DFT results

Zr-Mo compound ZrMo (No. 74) / r2SCAN / abs(C_Q) for Mo 1.63 MHz / highest ν_NQR(Mo) 0.473 MHz
La4GaSb (C2/c) / r2SCAN / abs(C_Q) for Sb 86.9 MHz / highest ν_NQR(Sb) 26.1 MHz
strontium zirconium vanadium oxide (Sr2ZrVO6) (No. 14) / r²SCAN+U / abs(C_Q) for Zr 25.8 MHz / highest ν_NQR(Zr) 7.53 MHz / zz component of the V electric-field-gradient tensor in its principal axis system 7.19 ×10²¹ V/m² / EFG asymmetry (V) 0.11 / abs(C_Q) for V 9.04 MHz / highest ν_NQR(V) 1.93 MHz
La-Cu-Al compound LaCuAl3 (No. 107) / r2SCAN / abs(C_Q) for Cu 2.51 MHz / highest ν_NQR(Cu) 1.25 MHz
Sr2NpO2N2 (I4/mmm) / r2SCAN / abs(C_Q) for O 0.785 MHz / highest ν_NQR(O) 0.235 MHz / zz component of the N electric-field-gradient tensor in its principal axis system 0.54 ×10²¹ V/m² / EFG asymmetry (N) 0.76 / abs(C_Q) for N 0.267 MHz / highest ν_NQR(N) 0.251 MHz
CoInZrS3 (Cmcm) / r2SCAN / abs(C_Q) for In 34.6 MHz / highest ν_NQR(In) 5.72 MHz / zz component of the Zr electric-field-gradient tensor in its principal axis system 1.74 ×10²¹ V/m² / EFG asymmetry (Zr) 0.35 / abs(C_Q) for Zr 7.42 MHz / highest ν_NQR(Zr) 2.18 MHz
Au-In-Ga compound Au3In2Ga (No. 63) / r2SCAN / abs(C_Q) for Ga 21.5 MHz / highest ν_NQR(Ga) 11.2 MHz
BiZr4N2S (No. 187) / r2SCAN / abs(C_Q) for N 0.050 MHz / highest ν_NQR(N) 0.037 MHz / zz component of the S electric-field-gradient tensor in its principal axis system 2.55 ×10²¹ V/m² / EFG asymmetry (S) 0.00 / abs(C_Q) for S 4.29 MHz / highest ν_NQR(S) 2.14 MHz
Ni-Ru-Al compound NiRu2Al3 (No. 123) / r2SCAN / abs(C_Q) for Ru 11.2 MHz / highest ν_NQR(Ru) 3.37 MHz
Sr-Cu-Au compound Sr6CuAu (No. 163) / r2SCAN / abs(C_Q) for Cu 1.93 MHz / highest ν_NQR(Cu) 0.965 MHz
RbGeIBr2 (P21/m) / r²SCAN+rVV10 / abs(C_Q) for Ge 36.6 MHz / highest ν_NQR(Ge) 6.10 MHz / zz component of the I electric-field-gradient tensor in its principal axis system 48.9 ×10²¹ V/m² / EFG asymmetry (I) 0.08 / abs(C_Q) for I 813 MHz / highest ν_NQR(I) 244 MHz
lithium zirconium phosphide (LiZrP) (No. 139) / r2SCAN / abs(C_Q) for Zr 6.49 MHz / highest ν_NQR(Zr) 1.95 MHz / zz component of the P electric-field-gradient tensor in its principal axis system 1.67 ×10²¹ V/m² / EFG asymmetry (P) 0.00
Ba-Au-Zn compound BaAu2Zn2 (No. 139) / r2SCAN / abs(C_Q) for Zn 1.18 MHz / highest ν_NQR(Zn) 0.353 MHz
hafnium chromium boride (HfCrB4) (No. 65) / r2SCAN / abs(C_Q) for Cr 6.99 MHz / highest ν_NQR(Cr) 3.68 MHz
lanthanum nickel antimonide (LaNiSb) (No. 187) / r2SCAN / abs(C_Q) for Ni 24.8 MHz / highest ν_NQR(Ni) 12.4 MHz / zz component of the Sb electric-field-gradient tensor in its principal axis system -4.61 ×10²¹ V/m² / EFG asymmetry (Sb) 0.00 / abs(C_Q) for Sb 60.5 MHz / highest ν_NQR(Sb) 18.2 MHz
strontium copper zinc fluoride (SrCuZnF6) (No. 5) / r²SCAN+U / abs(C_Q) for Cu 157 MHz / highest ν_NQR(Cu) 78.6 MHz / zz component of the Zn electric-field-gradient tensor in its principal axis system -1.66 ×10²¹ V/m² / EFG asymmetry (Zn) 0.74 / abs(C_Q) for Zn 4.90 MHz / highest ν_NQR(Zn) 1.35 MHz